Simulation summary

compound  symmetry  theory  calculated band gap [eV]
Au4 Bi2 Ca1  #166  hybrid DFT (HSE06)  0.00